Computed values

Ni4Cu2Zn3 (C2/m)
functional: r2SCAN
plasma frequency ωp: 5.01 eV
rms band velocity at the Fermi level: 4.11 ×10⁵ m/s
ρλ: 9.19 ×10⁻¹⁶ Ω m²
ωp,min: 4.71 eV
largest principal plasma frequency: 5.53 eV
product of bulk resistivity and mean free path (ρ0λ) along the optimal axis: 8.47 ×10⁻¹⁶ Ω m²

Li2CeYSe4 (P2/m, #10)
functional: r2SCAN
cerium 5d occupation number per atom: 1.8
cerium 4f occupation number per atom: 1.2
occupied Ce 4f band centre relative to the VBM: -0.29 eV
yttrium 4d occupation number per atom: 1.7
selenium 4p occupation number per atom: 4.8
occupied Se 4p band centre relative to the VBM: -3.02 eV

Ca2LaY (P4mm, #99)
functional: r2SCAN
plasma frequency ωp: 1.96 eV
rms band velocity at the Fermi level: 3.09 ×10⁵ m/s
ρλ: 41.3 ×10⁻¹⁶ Ω m²
ωp,min: 1.43 eV
largest principal plasma frequency: 2.18 eV
product of bulk resistivity and mean free path (ρ0λ) along the optimal axis: 32.4 ×10⁻¹⁶ Ω m²

SrPbSiO4 (P212121, #19)
functional: r2SCAN
elastic tensor component C11: 126 GPa
elastic tensor component C12: 35.6 GPa
elastic tensor component C13: 53.6 GPa
elastic tensor component C22: 121 GPa
elastic tensor component C23: 39.8 GPa
elastic tensor component C33: 150 GPa

SrMnSi4O10 (P4/ncc, #130)
functional: r2SCAN+U
electric field gradient (EFG) Vzz at strontium nuclei: 0.90 ×10²¹ V/m²
electric field gradient asymmetry η at the strontium nucleus: 0.00
magnitude of e²qQ/h at the Sr site: 6.62 MHz
maximum strontium nuclear quadrupole resonance (NQR) frequency: 1.10 MHz
electric field gradient (EFG) Vzz at manganese nuclei: 18.6 ×10²¹ V/m²
electric field gradient asymmetry η at the manganese nucleus: 0.00

NiTa2Te2O10 (P-1, #2)
functional: r2SCAN+U shifted to the HSE06 gap
long-wavelength refractive index: 2.17
ε∞: 4.69
refractive index at 589 nm: 2.23
long-wavelength refractive-index anisotropy: 0.157
birefringence at 589 nm: 0.176
Abbe number: 27

BiCu3O2(SeO3)2Cl francisite
functional: r2SCAN+rVV10
G-modulus: 27.7 GPa
E-modulus: 72.9 GPa
Poisson ratio: 0.32
ρ_calc: 5.50 g/cc
incompressibility K: 62.3 GPa
AU: 0.34
lab value: density = 5.42 g/cm³ (francisite, calculated from X-ray cell)

Ag2IF (Cmce, #64)
functional: r2SCAN+rVV10
silver 4d occupation number per atom: 9.9
occupied Ag 4d band centre relative to the VBM: -2.77 eV
iodine 5p occupation number per atom: 5.3
occupied I 5p band centre relative to the VBM: -2.70 eV
fluorine 2p occupation number per atom: 5.7
occupied F 2p band centre relative to the VBM: -3.78 eV

WCr2Pt8 (Immm, #71)
functional: r2SCAN
atomic volume: 16 Å3/atom

Al4As2O9 (Pbam)
functional: r2SCAN
mh* (∥ b): 2.2 m₀
hole eff. mass (a direction): 6.7 m₀
hole effective mass along [001]: 9.2 m₀

Y4Se7 (P-42m, #111)
functional: r2SCAN
electric field gradient (EFG) Vzz at yttrium nuclei: 3.56 ×10²¹ V/m²
electric field gradient asymmetry η at the yttrium nucleus: 0.20

LiPa2Pt3 (C2/m, #12)
functional: r2SCAN
ΔHf: -1.0 eV per atom

Y2CTe (R3m, #160)
functional: r2SCAN
atomic volume: 22 Å3/atom

ZnPaBr6 (C2/m, #12)
functional: r2SCAN+rVV10
me* along [10−1]: 1.3 m₀
me* along [101]: 1.6 m₀
effective electron mass in the b direction: 5.9 m₀

LuHfF7 (P21)
functional: r2SCAN
magnitude of e²qQ/h at the Hf site: 438 MHz
maximum hafnium nuclear quadrupole resonance (NQR) frequency: 85.1 MHz

K4PdAs2S8 (P-1, #2)
functional: r2SCAN+rVV10
elastic tensor component C11: 38.2 GPa
elastic tensor component C12: 9.8 GPa
elastic tensor component C13: 7.3 GPa
elastic tensor component C22: 32.5 GPa
elastic tensor component C23: 15.4 GPa
elastic tensor component C33: 39.0 GPa

VAgAu4 (Pmmm)
functional: r2SCAN
dNN(Au–Au): 2.81 angstrom
nearest-neighbour V–Au distance: 2.81 angstrom
nearest-neighbour Ag–Au distance: 2.86 angstrom

Ni2IrCu (Pmm2, #25)
functional: r2SCAN
net magnetic moment μ: 0.4 μB/atom

ZnGa3Al2 (P-1, #2)
functional: r2SCAN
Zn 3d contribution to N(EF) in states per eV per Zn atom: 0.013
Ga 4s contribution to N(EF) in states per eV per Ga atom: 0.095
Ga 4p contribution to N(EF) in states per eV per Ga atom: 0.29
Al 3p contribution to N(EF) in states per eV per Al atom: 0.22

Cs3ZnF5 (I4/mcm, #140)
functional: r2SCAN
effective mass of electrons: 0.53 m₀

Sr2Ir3Sb4 (Fmmm, #69)
functional: r2SCAN
mean imaginary dielectric constant ε₂ due to interband transitions at wavelengths of 800 to 2500 nm: 14

TiGa2Al (I4/mmm, #139)
functional: r2SCAN
average QTAIM charge of Ti: 1.03 e
average QTAIM charge of Ga: -0.64 e
average QTAIM charge of Al: 0.25 e

C19H18OS (P-1, #2)
functional: r2SCAN+rVV10
energy above the ground-state hull: 150 meV/atom
energy of cohesion: 5.05 eV per atom
ρ_calc: 1.36 g/cc

Sc12In3Al (P4/mmm, #123)
functional: r2SCAN
plasma frequency ωp: 2.52 eV
rms band velocity at the Fermi level: 3.02 ×10⁵ m/s
ρλ: 25.4 ×10⁻¹⁶ Ω m²
ωp,min: 2.36 eV
largest principal plasma frequency: 2.60 eV
product of bulk resistivity and mean free path (ρ0λ) along the optimal axis: 23.8 ×10⁻¹⁶ Ω m²

MgNb2Ir2 (P4/mbm, #127)
functional: r2SCAN
bandgap calculated with spin–orbit coupling (SOC): 0.00 eV

YPu2F8 (C2/m, #12)
functional: HSE06
theoretical bandgap energy: 0.0 eV

RbMgHF2 (P4/mmm, #123)
functional: r2SCAN shifted to the HSE06 gap
refractive index for 589 nm light polarised normal to the c axis: 1.55
refractive index nc at 589 nm: 1.58

CsEuAsS3 (P21/c, #14)
functional: r2SCAN+rVV10
m*_DOS (electrons): 2.4 m₀
NC (300 K): 9e+19 cm^-3
energy offset of the next same-spin conduction band: 0.00 eV
spin splitting between the conduction band edges: 0.08 eV
hole density-of-states effective mass: 23 m₀
effective density of states in the valence band at 300 K: 2.8e+21 cm^-3

MgTi4Rh5 (P4/mmm, #123)
functional: r2SCAN
Fermi-level density of states: 0.86 per eV per atom

Y5CuS4 (C2/m, #12)
functional: r2SCAN
lightness in the CIE L*a*b* color space: 75
CIELAB a* (+ red, − green): 0.00
b*: 23
C*ab: 23

K3Cr3TaSe8 (R-3m, #166)
functional: r2SCAN+rVV10
plasma frequency ωp: 1.75 eV
rms band velocity at the Fermi level: 4.24 ×10⁵ m/s
ρλ: 68.9 ×10⁻¹⁶ Ω m²
ωp,min: 0.13 eV
largest principal plasma frequency: 2.14 eV
product of bulk resistivity and mean free path (ρ0λ) along the optimal axis: 46.0 ×10⁻¹⁶ Ω m²

Ti4MoPd (P4/mmm, #123)
functional: r2SCAN
Re εr at 633 nm wavelength: -4.8
imaginary part of the dielectric constant at a wavelength of 633 nm: 28